Computed values

rev-vdW-DF2 gives S migration toward the Si-terminated (111) face of NiSi2 from below (2.0 S atoms/nm², from its most stable site up to 2.58 Å deep to that on the surface) (remark: not checked against measurements; a host atom moved far off its site; metastable, as a structure with a displaced host atom lies lower; the saddle leads to a state with a displaced host atom) an overall barrier height excluding zero-point energy of 0.10 eV, a ZPE-corrected barrier minus uncorrected barrier of -0.03 eV and a rate prefactor ν at 300 °C of 8.3e+12 s⁻¹.

r²SCAN+rVV10 predicts that the reaction O-H* + ZnMe2 → O-ZnMe* + CH4 (first ligand exchange) on α-cristobalite SiO2(101) with 4.9 single silanols per nm² (1.63 nm² cell) (remark: not checked against measurements) has an adsorption energy E_ads of the reactant (negative = exothermic) of -0.58 eV, a reaction energy from separated reactants to separated products of -1.36 eV, an energy change on going from infinitely separated reactants to surface-bound products, before any desorb of -1.52 eV and a desorption energy E_des of the gaseous product of 0.16 eV.

PBE0-D3(BJ)//ωB97X-D3(BJ) predicts that the gas-phase dissociative ionization e⁻ + Nb(iPr)Cl4 → Nb(iPr)Cl3⁺ + Cl + 2 e⁻ (remark: not checked against measurements) has a thermodynamic threshold (T = 0 K) of 10.22 eV.

HSE06 predicts that near-interfacial V_O defect containing 2 added F atoms, m-HfO2(001) on a-SiO2 (6.2 Å into the amorphous SiO2 from interface 1) (remark: one site in one model; not checked against measurements) has a passivation energy gain relative to 2 free F atoms (positive = bound), for charge 0 both with and without the added atoms of 10.21 eV and a binding energy (positive if bound) relative to 2 free F atoms (Fermi level at the CBM of monoclinic HfO2) of 10.21 eV.

LC-ωPBE + transition-state theory with a kT/h prefactor predicts that a near-interface Si DB (back bonds to 2 Si + 1 O) in HfO2/SiO2/Si(001) model 2 (0.5 Å into the Si from interface 1, the upper (001) face of Si against SiO2, total charge 0, reaction: Si• + NH3 → Si-NH2 + H) (remark: one path at one site in one model; the bonds that change differ from those named; the released atom ends up bonded, not free; not checked against measurements) has a log10 kr (s⁻¹, ZPE-corrected, T = 125 °C) of -8.0 and a log10 kr (s⁻¹, ZPE-corrected, T = 400 °C) of 0.7.

r²SCAN + T-matrix predicts that V_O in beta-gallium sesquioxide (fourfold O site, charge +2) (remark: not checked against measurements; the defect's scattering is probably a little low; a charged defect's resonance can depend on the cell's size; a lower structure may have been missed; this charge state may not be the stable one) has a frequency of the lowest phonon-scattering resonance, sharp or broad, determined from scattering phase shifts of 3.2 THz.

harmonic transition-state theory on rev-vdW-DF2 gives the reaction Hf(CH3)(NH2)Cp2* + H* → Hf(NH2)Cp2* + CH4* on Hf/N-terminated HfN(100) (remark: this method missed its lab check on barriers) a 200 °C forward rate constant per site at unit coverages, log10(k/s⁻¹) of -6.7, a 300 °C forward rate constant per site at unit coverages, log10(k/s⁻¹) of -3.2, a 400 °C forward rate constant per site at unit coverages, log10(k/s⁻¹) of -0.7 and a log10 of the reverse reaction rate per site in s⁻¹ at unit coverages and 300 °C of -5.6.

r²SCAN with HSE06 band edges predicts that cerium at the scandium position (Ce(Sc)) in ordered Sc0.125Al0.875N [Cm] (an ordered alloy) (remark: a further charge may be stable; not checked against measurements) has a most positive thermodynamically stable charge state of 1 e.

r2SCAN gives defect complex of an oxygen vacancy and an added sulfur atom near the a-Al2O3/a-SiO2 heterointerface (0.6 Å into the amorphous Al2O3 from interface 1) (remark: one site in one model; the glass itself may hold the carrier; includes a wider rearrangement of the stack; its depth differs with its charge; the same calculation in HSE06 missed its lab check) a +2/0 CTL referenced to the VBM of amorphous Al2O3 of 0.42 eV.

r2SCAN predicts that indium monoarsenide [F-43m] (in uniaxial strain normal to (110), lateral lattice held) has a ΔV/V0 at 18% tensile strain of 18.0 %, a ΔV/V0 at 21% tensile strain of 21.0 %, a ΔV/V0 at 24% tensile strain of 24.0 %, a ΔV/V0 at 27% tensile strain of 27.0 % and a ΔV/V0 at 30% tensile strain of 30.0 %.

PBE0-D3(BJ)/SMD//B3LYP-D4 with no outer waters predicts that the aqueous conversion of [Ni(NH2OH)(OH)(H2O)4]⁺ (octahedral, triplet, ligand bound by 1 amine N, protonated at O on N) to [Ni(NH2O)(H2O)5]⁺ (octahedral, triplet, ligand bound by 1 amine N) (balanced by liquid water; ligand, in any protonation state: hydroxylamine) (remark: not checked against measurements) has a standard Gibbs energy change (ΔG°, 25 °C) of 25.2 kJ mol⁻¹.

DD-PBE0 on HSE06 geometries predicts that a complex of aluminum at the tin position and fluorine at the oxygen position (Al(Sn)–F(O)) in rutile tin(IV) oxide [P4_2/mnm] (charge +1, spin 1/2, about Cs symmetry, nucleus: Sn with 6 O at 2.03 to 2.24 Å, 2.24 Å from the atom with the most spin) has a Voronoi spin population of the atom of -0.006 electrons.

HSE06 predicts that rhenium at the aluminum position (Re(Al)) in wurtzite aluminium nitride [P6_3mc] (net spin 5 μB at charge -1 and 4 μB at charge -2, in a metastable form at charge -2) (remark: such values missed their lab check) has a structural relaxation energy of the q = -1 state from the atomic positions of the q = -2 state of 0.81 eV, a SHR in charge state -1, from the geometry of charge state -2 of 36, an effective phonon energy at charge -1, -1/-2 configuration coordinate of 18 meV, a structural relaxation energy of the q = -2 state from the atomic positions of the q = -1 state of 0.74 eV, a SHR in charge state -2, from the geometry of charge state -1 of 27 and an effective phonon energy at charge -2, -1/-2 configuration coordinate of 22 meV.

r²SCAN ΔSCF predicts that a Ti atom (bonded to 3 O at 1.82 to 2.17 Å and 2 N at 2.09 to 2.21 Å; bonded to the added O; 1.0 Å outside the electrode's outer plane) at interstitial O (1.8 Å into the amorphous Ta2O5 from the electrode's outer plane) in a stack of TiN(001)/a-Ta2O5/TiN(001) (+5.2 O/nm²) (remark: atoms' shifts narrowly missed their lab check; one small model of the interface; includes a wider rearrangement of the stack) has an EB(Ti 2p, with defect) − EB(Ti 2p, same atom without defect) of 0.29 eV.

HSE06 gives a complex of silicon at the hafnium position and lithium at an interstitial site (Si(Hf)–Li(i)) in baddeleyite-type hafnium(IV) oxide (charge 0, spin 1/2, about C1 symmetry, nucleus: Li with 5 O at 1.90 to 2.21 Å, 1 Si at 2.36 Å and 4 Hf at 2.63 to 2.80 Å, part of the defect, 2.36 Å from the atom with the most spin) (remark: this charge is never the stable one) a smallest-magnitude principal component of the ⁷Li HFC tensor of 23.1 MHz, an A(⁷Li) principal value (middle in magnitude) of 23.3 MHz and a ⁷Li A-tensor eigenvalue with the largest absolute value of 39.7 MHz.

PBEsol on r²SCAN geometries predicts that Cu migration by the vacancy mechanism in Mo3Si [Pm-3n] (on Mo's site, paired with a vacancy of Mo) (remark: the same calculation in r2SCAN missed its lab check; an upper bound) has an Ea for diffusion at constant cv of 1.70 eV.